First-principles data

At the r2SCAN level, Mn3CuFe2Ge6 (C2/m) shows a cell volume per atom of 15 Å3/atom.
According to r2SCAN, Ca2PbSnO6 (P21/c) has a cell volume per atom of 13 Å3/atom.